Calculated properties

Cu<sub>2</sub>GePd<sub>6</sub> [P-62m], (10-10) surface plane, t<sub>film</sub> = 12.5 Å; HSE03; theoretical bandgap energy 0.0 eV
Al<sub>6</sub>Co<sub>5</sub>Cu<sub>2</sub>Ir [Pm]; HSE06; theoretical bandgap energy 0.0 eV
TlNiO3 [Pnma], (001) surface, 7.8 Å film; HISS (remark: doubtful); theoretical bandgap energy 1.1 eV
NiPd<sub>2</sub> [Immm], (110) surface plane, t<sub>film</sub> = 10.8 Å; PBEsol; theoretical bandgap energy 0.0 eV